DFT results

With PET-MAD-S 1.6 (machine-learned potential), we obtain for ordered MgS0.2Te0.2Se0.6 (Cm) a Voigt–Reuss–Hill shear modulus of 17.31 GPa, an isotropic Young's modulus in the Voigt–Reuss–Hill (VRH) scheme of 46.18 GPa, a highest Gamma-point phonon wavenumber of the calculated cell of 348.4 1/cm, a ΔE<sub>mix</sub> vs. Imm2 Mg<sub>5</sub>SSe<sub>4</sub> and Imm2 Mg<sub>5</sub>STe<sub>4</sub> of 7.365 meV atom⁻¹, a ν<sub>VRH</sub> of 0.334 and a polycrystalline longitudinal sound velocity of 4.660 km/s.

With PET-MAD-S 1.6 (machine-learned potential), we obtain for ScCu2Ag3 (Imm2) a Voigt–Reuss–Hill shear modulus of 42.13 GPa, an isotropic Young's modulus in the Voigt–Reuss–Hill (VRH) scheme of 109.6 GPa, a highest Gamma-point phonon wavenumber of the calculated cell of 291.4 1/cm, a ν<sub>VRH</sub> of 0.300, a polycrystalline longitudinal sound velocity of 4.179 km/s and a S-wave velocity of the polycrystalline material of 2.232 km/s.

With MACE-MPA-0+D3(BJ) (machine-learned potential), we obtain for monoclinic CaInO<sub>2</sub>Cl (C2/m, no. 12) a Voigt–Reuss–Hill shear modulus of 13.93 GPa, an isotropic Young's modulus in the Voigt–Reuss–Hill (VRH) scheme of 37.29 GPa, a ν<sub>VRH</sub> of 0.339, a polycrystalline longitudinal sound velocity of 3.754 km/s, a S-wave velocity of the polycrystalline material of 1.853 km/s and a θ<sub>D</sub> from the mean sound velocity of 235.4 K.

Calculations on TaIr5 (Cmmm) with MACE-MPA-0 (machine-learned potential) yield a Voigt–Reuss–Hill shear modulus of 202.9 GPa, an isotropic Young's modulus in the Voigt–Reuss–Hill (VRH) scheme of 515.2 GPa, a ν<sub>VRH</sub> of 0.270, a polycrystalline longitudinal sound velocity of 5.511 km/s, a S-wave velocity of the polycrystalline material of 3.096 km/s and a θ<sub>D</sub> from the mean sound velocity of 416.5 K.

Calculations on Ca4MgTe5 (Immm) with SevenNet-0 (machine-learned potential) yield a Voigt–Reuss–Hill shear modulus of 20.49 GPa, an isotropic Young's modulus in the Voigt–Reuss–Hill (VRH) scheme of 52.53 GPa, a highest Gamma-point phonon wavenumber of the calculated cell of 207.2 1/cm, a ν<sub>VRH</sub> of 0.282, a polycrystalline longitudinal sound velocity of 3.954 km/s and a S-wave velocity of the polycrystalline material of 2.180 km/s.

With Stillinger-Weber (force field), we obtain for rhombohedral Cd<sub>4</sub>HgS<sub>4</sub>Se (R3m, no. 160) a Voigt–Reuss–Hill shear modulus of 35.45 GPa, an isotropic Young's modulus in the Voigt–Reuss–Hill (VRH) scheme of 89.06 GPa, an elastic stiffness c11 of 111.2 GPa, an elastic stiffness c12 of 37.14 GPa, an elastic stiffness c13 of 33.97 GPa and an elastic stiffness c33 of 115.1 GPa.

Calculations on rhombohedral CdPbO<sub>3</sub> (R-3, no. 148) with DFT-PBEsol yield a Voigt–Reuss–Hill shear modulus of 37.92 GPa, an isotropic Young's modulus in the Voigt–Reuss–Hill (VRH) scheme of 103.3 GPa, an elastic stiffness c11 of 217.3 GPa, an elastic stiffness c12 of 126.6 GPa, an elastic stiffness c13 of 86.05 GPa and an elastic stiffness c33 of 139.8 GPa.

Calculations on tetragonal FeGa<sub>4</sub>In (I4/mcm, no. 140) with PET-OMat-S (machine-learned potential) yield a Voigt–Reuss–Hill shear modulus of 34.75 GPa, an isotropic Young's modulus in the Voigt–Reuss–Hill (VRH) scheme of 90.53 GPa, an elastic stiffness c11 of 138.9 GPa, an elastic stiffness c12 of 36.05 GPa, an elastic stiffness c13 of 52.27 GPa and an elastic stiffness c33 of 129.2 GPa.